Calculated properties

## hexagonal MnAs [P63/mmc]
GGA-PBE results
N(E) within ~0.2 eV of E_F: 0.709 states/eV per atom
avg. Fermi velocity v_F: 3.341 10⁵ m/s
degree of spin polarisation around E_F: -16.83 %
maximum local spin moment: 2.572 μ_B
measured: ordered moment 3.4 μB (NiAs type, for Mn)

## FeCoNi2 [Pmm2], +1% uniaxial strain along [001]
r²SCAN results
N(E) within ~0.2 eV of E_F: 0.905 states/eV per atom
avg. Fermi velocity v_F: 2.943 10⁵ m/s
degree of spin polarisation around E_F: -67.88 %
maximum local spin moment: 2.971 μ_B

## TaWS4, freestanding sheet, +1.5% in-plane uniaxial strain perpendicular to the shortest lattice vector
GGA-PBEsol results
N(E) within ~0.2 eV of E_F: 0.404 states/eV per atom
E_strained − E_unstrained: 2.404 meV/atom
in-plane uniaxial stress (+ tensile, − compressive): 1.864 N/m

## tetragonal Co2NiSi6 [I4/mmm], uniaxial [100] strain of -1%
DFT-LDA results
N(E) within ~0.2 eV of E_F: 0.238 states/eV per atom
E_strained − E_unstrained: 0.895 meV/atom
stress along the uniaxial loading direction (positive for tension): -2.312 GPa

## rhombohedral ordered CdS0.5Se0.5 [R-3m]
optB88-vdW results
remark: doubtful
N(E) within ~0.2 eV of E_F: 0.132 states/eV per atom

## rhombohedral SnTiC2 [R-3m], fixed SnTiN2 cell
DFT-LDA results
N(E) within ~0.2 eV of E_F: 0.480 states/eV per atom
avg. Fermi velocity v_F: 5.106 10⁵ m/s

## orthorhombic MoIrCoNi [Pmmm]
DFT-LDA results
N(E) within ~0.2 eV of E_F: 1.065 states/eV per atom
avg. Fermi velocity v_F: 2.448 10⁵ m/s

## orthorhombic ordered Sn0.5Ge0.5 [Pmna], +0.5% (001) biaxial strain
WC results
N(E) within ~0.2 eV of E_F: 0.097 states/eV per atom
E_strained − E_unstrained: 0.400 meV/atom
mean in-plane stress σ_∥ (positive = tensile): 0.407 GPa

## cubic CoNiSi [F-43m], fixed PtNiSi cell
WC results
N(E) within ~0.2 eV of E_F: 1.807 states/eV per atom
avg. Fermi velocity v_F: 1.741 10⁵ m/s
degree of spin polarisation around E_F: -70.24 %
maximum local spin moment: 1.549 μ_B

## ordered Hf0.5Ti0.5Se2, freestanding sheet, uniaxial ε = +2% along the shortest lattice translation
DFT-LDA results
remark: doubtful
N(E) within ~0.2 eV of E_F: 0.145 states/eV per atom

## tetragonal Ru3Pt2Ni3 [P4mm], fixed Fe3Pt2Ni3 cell
GGA-PBE results
N(E) within ~0.2 eV of E_F: 1.169 states/eV per atom

## cubic W6PtAl [Pm-3], +1.5% equibiaxial strain in (001), other strain components zero
revPBE results
N(E) within ~0.2 eV of E_F: 0.454 states/eV per atom

## monoclinic RuPt2Te6 [C2/m]
DFT-LDA results
N(E) within ~0.2 eV of E_F: 0.456 states/eV per atom

## orthorhombic PdNiSi2 [Pmn21], -1% (100) biaxial strain
vdW-DF-C09 results
N(E) within ~0.2 eV of E_F: 0.251 states/eV per atom

## Nb4Hf2C3 [C2/m]
r²SCAN results
N(E) within ~0.2 eV of E_F: 0.570 states/eV per atom

## rhombohedral Ta3C2 [R3m]
GGA-PBE results
N(E) within ~0.2 eV of E_F: 0.434 states/eV per atom
Hill shear modulus: 134.6 GPa
E_Hill: 346.2 GPa
elastic stiffness c11: 472.6 GPa
elastic stiffness c12: 149.1 GPa
elastic stiffness c13: 179.1 GPa

## Cu3Au-type AuAg3
r²SCAN results
N(E) within ~0.2 eV of E_F: 0.290 states/eV per atom

## TaWO4 [Cmmm]
revPBE results
N(E) within ~0.2 eV of E_F: 0.513 states/eV per atom

## tetragonal Au3Cu2Ag3 [P-4m2], +3% (001) biaxial strain
revPBE+D3(BJ) results
remark: doubtful: the k-mesh, or the interpolation on it, may be too coarse
N(E) within ~0.2 eV of E_F: 0.288 states/eV per atom

## orthorhombic KLaSi4 [Pmmm], +3% equibiaxial strain in (100), other strain components zero
RPBE+D3 results
N(E) within ~0.2 eV of E_F: 0.414 states/eV per atom

## tetragonal TaVS5 [I4mm], at 2 gigapascals
GGA-PBEsol results
N(E) within ~0.2 eV of E_F: 0.552 states/eV per atom

## KGaSSe, freestanding sheet
WC results
N(E) within ~0.2 eV of E_F: 1.401 states/eV per atom

## hexagonal LiPbSi [P63/mmc], fixed LiPbGe cell
AM05 results
remark: doubtful
N(E) within ~0.2 eV of E_F: 0.436 states/eV per atom

## monoclinic TiTaAl6 [C2/m], +2% equibiaxial strain in (001), other strain components zero
optB88-vdW results
N(E) within ~0.2 eV of E_F: 0.314 states/eV per atom

## monoclinic CoPd2NiGe4 [Pm], at 12 gigapascals
GGA-PBE results
N(E) within ~0.2 eV of E_F: 0.281 states/eV per atom

## cubic K2MoCl6 [Fm-3m]
GGA-PBEsol results
N(E) within ~0.2 eV of E_F: 0.542 states/eV per atom
degree of spin polarisation around E_F: 100 %
maximum local spin moment: 1.560 μ_B

## L12 Ni3Pt
DFT-LDA results
N(E) within ~0.2 eV of E_F: 1.655 states/eV per atom
degree of spin polarisation around E_F: -63.90 %
maximum local spin moment: 0.696 μ_B

## rhombohedral CSi3 [R3m], +2.4% equibiaxial strain in (0001), other strain components zero
GGA-PBE results
N(E) within ~0.2 eV of E_F: 0.166 states/eV per atom
avg. Fermi velocity v_F: 5.352 10⁵ m/s
mean in-plane stress σ_∥ (positive = tensile): 4.489 GPa

## hcp Ag, -3.6% (0001) biaxial strain
PBE+D3(BJ) results
N(E) within ~0.2 eV of E_F: 0.277 states/eV per atom
avg. Fermi velocity v_F: 13.72 10⁵ m/s
mean in-plane stress σ_∥ (positive = tensile): -9.632 GPa

## FeNiCdPb [P4mm]
r²SCAN results
N(E) within ~0.2 eV of E_F: 0.675 states/eV per atom
avg. Fermi velocity v_F: 3.422 10⁵ m/s
degree of spin polarisation around E_F: -52.01 %
maximum local spin moment: 2.886 μ_B

## cubic Heusler Ni2MnGa
GGA-PBEsol results
N(E) within ~0.2 eV of E_F: 0.676 states/eV per atom
avg. Fermi velocity v_F: 4.141 10⁵ m/s
degree of spin polarisation around E_F: -30.89 %
Hill shear modulus: 44.63 GPa
E_Hill: 123.8 GPa
elastic stiffness c11: 189.3 GPa
measured: C11 152 GPa (L2_1)

## trigonal Si4C3Ge [P3m1], at 1.5 gigapascals
GFN1-xTB (tight binding) results
N(E) within ~0.2 eV of E_F: 0.204 states/eV per atom